[TPSSh] tetragonal BaNbNO₂ (P4mm): theoretical min. direct gap = 2.747 eV
[DFT-r2SCAN] cubic perovskite CsCaBr3 (Pm-3m): theoretical min. direct gap = 5.445 eV
[HSE06+D3(BJ)] triclinic C₂F₆O₃ (P-1), external pressure of 1.5 GPa: theoretical min. direct gap = 7.858 eV
[PBE0] monoclinic MgWS₄ (P2/c), -1.5% (100) biaxial strain: theoretical min. direct gap = 1.269 eV